Simulation summary

* nitrogen vacancy near the Al2O3/GaN(0001) interface, N-face GaN(000-1)/Al2O3, interface no. 2, 0.9 Å on the GaN side: HSE06 hybrid DFT (remark: one site in one model; a lower state of another sort isn't counted; this method missed its lab check) (+3/+1) charge transition level above the VBM of GaN 0.78 eV
* SH-treated Si dangling bond (N3 back-bonded) near the Si3N4/GaN interface on the polar faces, interface 2 between GaN (N face, (000-1)) and amorphous Si3N4, 5.1 Å into the Si3N4: HISS (remark: one site in one model; a metastable level in HSE06; a lower structure may be missing; the passivant also bonds to other atoms; its rebonding leaves an atom further out short of a bond; the defect moves or rebonds away from this site; the carrier is trapped on other atoms nearby; its depth differs with its charge; the same calculation in HSE06 missed its lab check) (+2/+1) charge transition level above the VBM of GaN 3.10 eV
* interstitial H atom near the interface of HfO2 with GaN(0001), in a-HfO2, 1.3 Å from interface 1 with the Ga face (0001) of GaN, relaxed with 1 O bond(s) at charge +1 and 2 Hf bond(s) at charge -1: r2SCAN meta-GGA (remark: one site in one model; one charge is only metastable; the H stays a proton, with its electrons on the stack's own atoms; the same calculation in HSE06 missed its lab check) (+1/0) charge transition level above the VBM of GaN 3.58 eV
* single aluminum vacancy near the interface of fully strained Al0.25Ga0.75N on (0001)-oriented GaN, 4.2 Å into Al0.25Ga0.75N off interface 1, where GaN presents its Ga face (0001) to Al0.25Ga0.75N, 4×N coordination: r2SCAN meta-GGA (remark: one site in one model; the same calculation in HSE06 missed its lab check) (0/-1) charge transition level above the VBM of GaN 0.99 eV, (-1/-2) charge transition level above the VBM of GaN 1.37 eV, (-2/-3) charge transition level above the VBM of GaN 1.67 eV